Simulation summary

## third intermediate in the aqueous cleavage of the Si-N bond of Si(NH2)2F-NHSiH3 (a cluster model of silicon nitride) by H3PO4 with H3O⁺, 3 further explicit waters, etchant at 1 mol/L, its parts already together, associative path; at this point: adduct
ωB97M-V/SMD//B3LYP-D4 results
Si-N Wiberg bond order (bond to the leaving group): 0.69
intrinsic atomic orbital charge on the central Si: 1.81 e
intrinsic atomic orbital charge on the leaving N: -1.20 e

## the first intermediate in the aqueous cleavage of the Si-N bond of Si(NHSiH3)2(OH)-NHSiH3 (a cluster model of silicon nitride) by water (helped by H2SO4), 3 further explicit waters, etchant at 1 mol/L, its parts already together, associative path; at this point: adduct
ωB97M-V/SMD//B3LYP-D4 results
Si-N Wiberg bond order (bond to the leaving group): 0.45
intrinsic atomic orbital charge on the central Si: 1.75 e
intrinsic atomic orbital charge on the leaving N: -0.94 e

## second intermediate in the aqueous cleavage of the Si-N bond of Si(NH2)F2-N(SiH3)2 (a cluster model of silicon nitride) by water, 3 further explicit waters, in pure water, associative path; at this point: adduct
ωB97M-V/SMD//B3LYP-D4 results
Si-N Wiberg bond order (bond to the leaving group): 0.76
intrinsic atomic orbital charge on the central Si: 1.90 e
intrinsic atomic orbital charge on the leaving N: -1.32 e
Si-O Wiberg bond order (new bond): 0.72

## first saddle point on the pathway for aqueous-phase Si–N cleavage by HF in a Si(NH₂)₂F–NH₂ cluster representing silicon nitride, 3 further explicit waters, etchant at 1 mol/L, associative path; at this point: Si-F forms
ωB97M-V/SMD//B3LYP-D4 results
Si-N Wiberg bond order (bond to the leaving group): 0.88
intrinsic atomic orbital charge on the central Si: 1.90 e
intrinsic atomic orbital charge on the leaving N: -1.05 e
Si-F Wiberg bond order (forming bond): 0.06

## sixth intermediate in the aqueous cleavage of the Si-N bond of Si(NH2)2F-NHSiH3 (a cluster model of silicon nitride) by water (helped by NH4⁺), 3 further explicit waters, etchant at 1 mol/L, associative path; at this point: adduct
ωB97M-V/SMD//B3LYP-D4 results
Si-N Wiberg bond order (bond to the leaving group): 0.44
intrinsic atomic orbital charge on the central Si: 1.81 e
intrinsic atomic orbital charge on the leaving N: -0.93 e

## the third intermediate in the aqueous cleavage of the Si-N bond of Si(NH2)3-N(CH3)SiH3 (a cluster model of SiCN) by H3PO4, 3 further explicit waters, etchant at 1 mol/L, associative path; at this point: adduct
ωB97M-V/SMD//B3LYP-D4 results
Si-N Wiberg bond order (bond to the leaving group): 0.43
intrinsic atomic orbital charge on the central Si: 1.72 e
intrinsic atomic orbital charge on the leaving N: -0.78 e
Si-O Wiberg bond order (new bond): 0.62

## third activated complex formed as HF breaks the Si–N bond of SiF₃-NH₂ (a cluster mimicking silicon nitride) in aqueous solution, 3 further explicit waters, etchant at 1 mol/L, associative path; at this point: Si-O forms
ωB97M-V/SMD//B3LYP-D4 results
Si-N Wiberg bond order (bond to the leaving group): 0.48
intrinsic atomic orbital charge on the central Si: 2.06 e
intrinsic atomic orbital charge on the leaving N: -0.78 e
Si-O Wiberg bond order (forming bond): 0.04

## intermediate in the aqueous cleavage of the Si-N bond of Si(NHSiH3)2F-NHSiH3 (a cluster model of silicon nitride) by H2SO4, 3 further explicit waters, etchant at 1 mol/L, its parts already together, associative path; at this point: adduct
ωB97M-V/SMD//B3LYP-D4 results
Si-N Wiberg bond order (bond to the leaving group): 0.51
intrinsic atomic orbital charge on the central Si: 1.79 e
intrinsic atomic orbital charge on the leaving N: -0.94 e
Si-O Wiberg bond order (new bond): 0.44

## the second intermediate in the aqueous cleavage of the Si-N bond of Si(NHSiH3)2F-NHSiH3 (a cluster model of silicon nitride) by NH2O⁻, 3 further explicit waters, etchant at 1 mol/L, associative path; at this point: adduct
ωB97M-V/SMD//B3LYP-D4 results
Si-N Wiberg bond order (bond to the leaving group): 0.45
intrinsic atomic orbital charge on the central Si: 1.77 e
intrinsic atomic orbital charge on the leaving N: -0.97 e
Si-O Wiberg bond order (new bond): 0.64

## third transition state in the aqueous cleavage of the Si-N bond of Si(CH3)2(NH2)-NHSiH3 (a cluster model of SiCN) by acid hydrolysis with H3O⁺, 3 further explicit waters, etchant at 1 mol/L, associative path; at this point: Si-N breaks
ωB97M-V/SMD//B3LYP-D4 results
Si-N Wiberg bond order (bond to the leaving group): 0.06
intrinsic atomic orbital charge on the central Si: 1.66 e
intrinsic atomic orbital charge on the leaving N: -1.02 e

## the fifth transition state in the aqueous cleavage of the Si-N bond of Si(NH2)2F-NHSiH3 (a cluster model of silicon nitride) by acetic acid, 3 further explicit waters, etchant at 1 mol/L, associative path; at this point: H transfer
ωB97M-V/SMD//B3LYP-D4 results
Si-N Wiberg bond order (bond to the leaving group): 0.53
intrinsic atomic orbital charge on the central Si: 1.79 e
intrinsic atomic orbital charge on the leaving N: -1.00 e

## the fourth intermediate in the aqueous cleavage of the Si-N bond of Si(NHSiH3)2F-NHSiH3 (a cluster model of silicon nitride) by water (helped by H2SO4), 3 further explicit waters, etchant at 1 mol/L, its parts already together, associative path; at this point: adduct
ωB97M-V/SMD//B3LYP-D4 results
Si-N Wiberg bond order (bond to the leaving group): 0.41
intrinsic atomic orbital charge on the central Si: 1.78 e
intrinsic atomic orbital charge on the leaving N: -0.92 e

## fourth transition state in the aqueous cleavage of the Si-N bond of Si(NH2)2F-NHSiH3 (a cluster model of silicon nitride) by acetic acid, 3 further explicit waters, etchant at 1 mol/L, associative path; at this point: Si-O forms
ωB97M-V/SMD//B3LYP-D4 results
Si-N Wiberg bond order (bond to the leaving group): 0.69
intrinsic atomic orbital charge on the central Si: 1.81 e
intrinsic atomic orbital charge on the leaving N: -1.21 e
Si-O Wiberg bond order (forming bond): 0.22

## first transition state in the aqueous cleavage of the Si-N bond of SiF3-NHSiH3 (a cluster model of silicon nitride) by F⁻, 3 further explicit waters, etchant at 1 mol/L, associative path; at this point: Si-F forms
ωB97M-V/SMD//B3LYP-D4 results
remark: the vibrations don't confirm a saddle
Si-N Wiberg bond order (bond to the leaving group): 0.86
intrinsic atomic orbital charge on the central Si: 2.07 e
intrinsic atomic orbital charge on the leaving N: -1.22 e

## intermediate in the aqueous cleavage of the Si-N bond of Si(OH)-NH at a corner of the cage Si4(NH)6, whose other corners bear H (a cluster model of silicon nitride) by OH⁻, 3 further explicit waters, etchant at 1 mol/L, associative path; at this point: adduct
ωB97M-V/SMD//B3LYP-D4 results
Si-N Wiberg bond order (bond to the leaving group): 0.66
intrinsic atomic orbital charge on the central Si: 1.72 e
intrinsic atomic orbital charge on the leaving N: -1.17 e

## third transition state in the aqueous cleavage of the Si-N bond of Si(CH3)(OH)2-NHSiH3 (a cluster model of SiCN) by HF with H3O⁺, 3 further explicit waters, etchant at 1 mol/L, its parts already together, associative path; at this point: Si-N breaks and H transfer
ωB97M-V/SMD//B3LYP-D4 results
Si-N Wiberg bond order (bond to the leaving group): 0.10
intrinsic atomic orbital charge on the central Si: 1.87 e
intrinsic atomic orbital charge on the leaving N: -1.00 e